Calculated properties

At the DFT (PBE) level, the V(O)[0] defect in barium magnesium rhenium oxide Ba2MgReO6 [Fm-3m, #225] (relative to the pure elements, supercell of 30 atoms) shows a defect formation energy of 4.92 eV.
According to DFT (r2SCAN), the (001) face of titanium niobium nitride Ti2NbN3 [I4/mmm, #139] (d_slab = 19.2 Å) (remark: doubtful: it includes the strain energy of another functional's geometry) has a surface energy of 1.49 J m-2.
According to r2SCAN+D3(BJ), the Sb(Se) defect (site 1 of 4) in NbMo3S4Se4 [Pm, #6] (12.5% Sb substitution) has a density of states within about 0.4 eV of the Fermi energy of 0.253 states/eV per atom.
According to PET-OMat-S (machine-learned potential), WCu5 [P6322] has a wavenumber of the lowest-lying optical phonon at the Brillouin zone centre (negative if imaginary) of 50.91 1/cm.
According to DFT (PBEsol), the V(As)[0] defect (site 2 of 6) in indium gallium aluminum arsenide InGaAlAs3 [Pm, #6] (24-atom simulation cell) has a calculated energy gap between occupied and unoccupied states of 0.000 eV.
According to r2SCAN+rVV10, BAs [P63/mmc, #194] has a heat of formation of 0.31 eV atom⁻¹.
At the DFT (LDA) level, a sheet of Janus SnSSe [P3m1] (1 layer) (remark: doubtful) shows an IP of 6.19 eV.
According to DFT (r2SCAN), the strontium calcium zinc nitride SrCaZnN2 [Cmcm, #63] (remark: doubtful: it includes the strain energy of another functional's geometry) has a mixing energy relative to Ca2ZnN2 and Sr2ZnN2 in the I4/mmm structure of 25.45 meV/atom.
According to DFT (LDA), the V(Se)[0] defect in HfSnS2Se2 [P2/m, #10] (24-atom simulation cell, +0.5% equibiaxial strain parallel to (100)) has a density of states within about 0.4 eV of the Fermi energy of 0.143 states/eV per atom.
When Zn (P63/mmc) is measured, the mean surface energy is 0.83 J/m² (solid at melting point). According to DFT (PBE), the (10-10) surface of hcp Zn [P63/mmc] (13.7 Å film) has a surface energy of 0.67 J m-2.
At the DFT (PBEsol) level, a (001)-oriented α-Fe surface (d_slab = 8.4 Å) shows a mean nearest-neighbour (NN) spacing of 2.426 Å, a film thickness measured between the outermost atomic centers of 7.056 Å and a minimum distance between any two atoms of 2.422 Å.
At the MACE-MPA-0 (machine-learned potential) level, Li4Sn3GeN4O4 [P1, #1] shows a volume per atom of 13.0 Å^3/atom.
At the DFT (PBE) level, the N(O) defect (next to 1 Hf and 1 Zr) in barium hafnium zirconium oxide Ba2HfZrO6 [P4/mmm, #123] (16.7% N substitution) shows a total magnetic moment per cell of 1 Bohr magnetons and a maximum spin magnetic moment on a single atom of 0.268 Bohr magnetons.
At the DFT (PBE) level, CuAlSSe [Cc, #9] shows a lattice parameter along the a axis of 7.767 Å, a lattice parameter b of 7.768 Å, a c-axis length of 6.639 Å, a crystallographic density D_x of 4.095 g cm⁻³, a mean nearest-neighbour (NN) spacing of 2.326 Å and an angle between the a and c axes of the conventional cell of 125.3 °.
At the MACE-MPA-0 (machine-learned potential) level, the V(N)[0] defect in Ge3N4 [I-43d, #220] (supercell size: 28 atoms, chemical potential limit: N-rich) shows a defect formation energy of 1.63 eV.
According to DFT (PBE), the (11-20) surface of PrHg2 [P6/mmm] (5.1 Å film) (remark: not the ground state) has a density of states within about 0.2 eV of the Fermi energy of 2.505 states/eV per atom, a near-E_F spin polarization of 55.95 % and a maximum spin magnetic moment on a single atom of 2.396 Bohr magnetons.
According to DFT (PBEsol), Cd6Zn4S6TeSe3 [P1, #1] has a m_h* (harmonic average over directions) of 0.232 m0 and a mixing energy relative to Cd3Zn2S3Se2 and Cd3Zn2S3Te2 in the Cm structure of 0.353 meV/atom.
According to DFT (PBE), the tantalum niobium carbide TaNbC2 [R-3m, #166] has a lattice parameter along the a axis of 3.168 Å and a c-axis length of 15.53 Å.
According to DFT (r2SCAN), a (001)-oriented α-NaHg surface (d_slab = 8.0 Å) has a density of states within about 0.2 eV of the Fermi energy of 0.443 states/eV per atom.
According to DFT (PBE), the Al(Si) defect in Si4GeC3 [P-43m, #215] (1 out of 16) has a substitution energy E_sub of 0.27 eV.
At the DFT (PBE) level, the potassium indium sulfide KInS2 [I-42d, #122] shows a conduction-band effective mass of 0.33 m0.
According to WC, NaBaPbReO6 [F-43m, #216] has a highest Γ-point phonon frequency of the simulation cell of 836.3 1/cm.
At the DFT (PBEsol) level, a (100)-oriented Si3CGe2 surface [I-4m2, #119] (hydrogen-terminated film, 5.5 Å thick) shows a nucleus-to-nucleus film thickness excluding hydrogen atoms of 3.934 Å and a smallest separation between two non-hydrogen atoms of 1.988 Å.
According to optB88-vdW, the Pb(Sb) defect in Ge2SbGaTe5 [P3m1, #156] (1 out of 4) (remark: doubtful: it includes the strain energy of another functional's geometry) has a substitution energy E_sub of -0.35 eV.